r²SCAN gives ordered Zn0.5Hg0.5S0.5Se0.5 (P3m1, trigonal) (at 1.5 gigapascals) a length of lattice vector a of 4.052 angstrom, a c of 6.697 angstrom, a crystallographic density Dx of 6.575 g/cm^3, a mean nearest-neighbor separation of 2.405 angstrom, a d_min(Hg–first shell) of 2.542 angstrom and a d_max from Hg to its first coordination shell of 2.620 angstrom.
optB88-vdW gives alpha-OSn (P4/nmm, tetragonal) (+1% (001) biaxial strain) a total energy per atom referenced to zero strain of 1.721 meV atom⁻¹ and a mean biaxial stress (tension positive) of 1.379 GPa.